Simulation summary

r2SCAN+rVV10 predicts that ScCrTaO7 (space group P-1) has a calculated band gap Eg of 2.22 eV.
r2SCAN+rVV10 gives IrP2O5 (space group P1) an atomic volume of 12.2 Å³/atom.
r2SCAN+rVV10 gives Fe2TlCsO4 (space group P1, no. 1) a calculated density of 5.62 g/cc, an energy above the convex hull of competing phases of 57 meV atom⁻¹ and a cohesive energy of 4.60 eV per atom.
r2SCAN gives PdTcHf2 (space group Fm-3m, no. 225) a calculated density of 13.29 g/cc, an energy above the convex hull of competing phases of 68 meV atom⁻¹, a cohesive energy of 6.40 eV per atom and an electronic DOS g(EF) of 0.71 per eV per atom.
r2SCAN predicts that BiHgNa3O (space group Cmcm, no. 63) has an E_form of -0.75 eV per atom.
r2SCAN+rVV10 predicts that Pd2NbYSe5 (space group Pmm2, no. 25) has a calculated density of 6.53 g/cc, a cohesive energy of 4.74 eV per atom and an electronic DOS g(EF) of 0.273 per eV per atom.
r2SCAN+rVV10 gives SnVAs2 (space group C2/m, no. 12) an atomic volume of 19.9 Å³/atom.
r2SCAN+rVV10 gives Ag4NiTe4 (space group P21/c) an E_form of -0.08 eV per atom.